Computed values

S substituting for Ni at the Σ3 (112)[1-10] symmetric tilt grain boundary in CsCl-type NiAl, 1.24 solute atoms per nm² by RPBE (remark: not checked against measurements) -> segregation energy from the same sort of site in bulk NiAl (negative if bound) at the most stable site -0.63 eV